First-principles data

crystal; case; theory; remark; result
otherwise hydrogen-covered silicon (110) face; band of the Ge-H stretch of GeH bonded to Ge and two Si (one mode per cell) at the reacting site after the step SiH2Cl2(g) → SiHCl2* + H* (at two bonded surface atoms (bare Ge and bare Ge)), in-plane cell area of 1.3 nm²; r²SCAN+rVV10; "not checked against measurements; this method's intensities are noisy on Si and Ge, and weak ones by twofold or more; the product may have lower forms"; out-of-plane IR intensity per cell 9.3 km/mol
hydroxylated α-Al₂O₃(0001) (15.3 bridging OH/nm²); band of the symmetric Si-H stretch of SiH3 bonded to O (one mode per cell) at the reacting site after the step O-H* + SiH3(NSi2H6) → O-SiH3* + disilazane, in-plane cell area of 1.4 nm²; GGA-PBEsol; "not checked against measurements; the product may have lower forms; rough, from few k-points"; infrared intensity per cell, sum of the two in-plane polarizations 74 km/mol
alpha-cristobalite SiO₂ (101) surface carrying 4.9 × 10¹⁴ single silanols/cm²; band of the O-H stretch of OH bonded to Si (3 modes per cell) at the reacting site before the step O-H* + Si(nPr)(OMe)3 → O-Si(nPr)(OMe)2* + MeOH, in-plane cell area of 1.6 nm²; r²SCAN+rVV10; not checked against measurements; out-of-plane IR intensity per cell 11 km/mol
amorphous HfO₂ with 6.7 OH/nm²; "band of the bend of OH bonded to two Hf (the 3rd highest in wavenumber of 5 such; 3 modes per cell), in-plane cell area of 1.2 nm²"; GGA-PBEsol; "not checked against measurements; one small patch, and a learned potential made the glass; rough, from few k-points"; infrared intensity per cell, sum of the two in-plane polarizations 250 km/mol
OH-terminated monoclinic ZrO₂(1̄11) (4.5 bridging OH nm⁻²); band of the bend of OH bonded to two Zr (one mode per cell) at the reacting site before the step O-H* + SiMe3(NMe2) → O-SiMe3* + HNMe2, in-plane cell area of 1.3 nm²; r²SCAN+rVV10; not checked against measurements; out-of-plane IR intensity per cell 6.4 km/mol
zinc-blende ZnS(110), with one H2S for each top Zn, a third of them split into SH and H; "band of the S-H stretch of SH bonded to Zn (mixed with the S-H stretch of SH2 bonded to Zn; the higher in wavenumber of 2 such; one mode per cell), 1.2 nm² cell"; r²SCAN+rVV10; not checked against measurements; out-of-plane IR intensity per cell 0.1 km/mol
β-Si₃N₄(0001) (NH₂: 6.0 nm⁻², NH: 6.0 nm⁻²); band of the bend of NH bonded to two Si (3 modes per cell) at the reacting site before the step N-H* + Hf(OMe)4 → N-Hf(OMe)3* + MeOH, in-plane cell area of 1.5 nm²; r²SCAN+rVV10; not checked against measurements; out-of-plane IR intensity per cell 36 km/mol
Ru(0001) (clean); "band of the rock of CH3 bonded to Ru and Si (mixed with the rock of CH3 bonded to Si; the highest in wavenumber of 3 such; one mode per cell) at the reacting site before the step Cl* + SiMe3* → SiMe3Cl (earlier: SiMe3Cl dissociates at its bond to Cl), in-plane cell area of 1.0 nm²"; GGA-PBEsol; not checked against measurements; out-of-plane IR intensity per cell 33 km/mol
ZnO(101̄0) (wurtzite, hydroxylated, terminal OH 3.0/nm², bridging OH 3.0/nm², H₂O 3.0/nm²); band of the torsion of OH bonded to Zn (4 modes per cell), in-plane cell area of 1.3 nm²; rev-vdW-DF2; not checked against measurements; out-of-plane IR intensity per cell 14 km/mol
AlN(0001) with three NH₂ and one NH₃ per four surface Al atoms (one adsorbate on each); "band of the Al-N stretch of NH3 bonded to Al (mixed with the motion of the slab's own bonds; wag of NH2 bonded to Al; 4 modes per cell), in-plane cell area of 1.0 nm²"; GGA-PBEsol; "not checked against measurements; the slab has an unscreened polarization field"; out-of-plane IR intensity per cell 6.2 km/mol
GaN(0001) with three OH and one H₂O per four surface Ga atoms (one adsorbate on each); "band of the bend of OH bonded to Ga (the lower in wavenumber of 2 such; 2 modes per cell), in-plane cell area of 1.0 nm²"; GGA-PBEsol; "not checked against measurements; the slab has an unscreened polarization field; rough, from few k-points"; infrared intensity per cell, sum of the two in-plane polarizations 320 km/mol
amorphous InGaZnO₄ with 6.9 OH/nm²; "band of the Ga-O stretch of OH bonded to Ga (the higher in wavenumber of 2 such; one mode per cell), in-plane cell area of 1.2 nm²"; GGA-PBEsol; "not checked against measurements; one small patch, and a learned potential made the glass"; out-of-plane IR intensity per cell 19 km/mol
clean AlAs(110); "band of the C-C stretch of CH3 bonded to C (mixed with the rock of CH3 bonded to C; one mode per cell) at the reacting site after the step AsH2C(CH3)3(g) → AsHC(CH3)3* + H* (at two bonded surface atoms (bare Al and bare As)), in-plane cell area of 1.4 nm²"; GGA-PBEsol; "not checked against measurements; the product may have lower forms; rough, from few k-points"; infrared intensity per cell, sum of the two in-plane polarizations 0.0 km/mol
GaAs(100)-(2×2), ending in As-S pairs; "band of the As-S stretch of S bonded to As and two Ga (mixed with the symmetric Ga-S stretch of S bonded to As and two Ga; one mode per cell), 1.3 nm² cell"; GGA-PBEsol; "not checked against measurements; rough, from few k-points"; infrared intensity per cell, sum of the two in-plane polarizations 2.5 km/mol